r²SCAN gives LaNbRh2Sb2 (space group Pmn2_1) an average La Bader charge of 1.46 e, an average Nb Bader charge of 1.37 e, an average Rh Bader charge of -1.06 e and an average Sb Bader charge of -0.36 e.
r²SCAN gives Ba2InGaO5 (space group Cmc2_1) a V/N of 15.9 Å3/atom.
r²SCAN predicts that MgZn2F6 (space group P-31m) has a convex hull distance ΔE_hull of 32 meV per atom, an atomization energy per atom of 4.08 eV/atom and a D_calc of 4.48 g/cm^3.
r2SCAN+rVV10 gives C11H9ClCuN9 (space group P2_1/m) an effective electron mass in the b direction of 2.3 m_e and an electron effective mass along [100] of 15 m_e.